Calculated properties

[PBEsol] TaCoGa2 (space group Cmcm): formation energy from the elements = -0.26 eV per atom